Calculated properties

crystal; space group; system; functional; result
Y4SeS2; R-3m; -; BEEF-vdW; density of states within about 0.4 eV of the Fermi energy 0.594 states/eV per atom
HfCo4Ga3; P4/mmm; hafnium-site tungsten (W_Hf), site fraction 1/4; PBEsol; "density of states within about 0.4 eV of the Fermi energy 0.634 states/eV per atom; spin polarization near the Fermi level 16.29 %; total magnetic moment per cell 6.484 μB; highest spin moment of any atom 0.448 μB"
Ti3Sn; Pm-3m; Mo substituting for Sn, 1 in 8; PBEsol; substitution energy E_sub 1.18 eV
MoRu4Al3; P4/mmm; neutral Al-on-Ru antisite, 32-atom cell, from the pure elements; PBEsol; formation energy 0.82 eV
BaSr2CaS4; Cmmm; -; HSE06; bulk elastic modulus 51 GPa
TaRuPd2; P4/mmm; tantalum-site zirconium (Zr_Ta), site fraction 1/8; PBEsol; substitution energy E_sub -0.71 eV
InSbO3; R-3; sheet, 1 layer; rev-vdW-DF2; electron affinity χ 2.51 eV
AlB6N7; C2; neutral aluminum vacancy (V_Al), 56 atoms per supercell; mBEEF; "calculated widest band gap in the vicinity of the Fermi level 3.214 eV; calculated HOMO-LUMO gap 1.252 eV"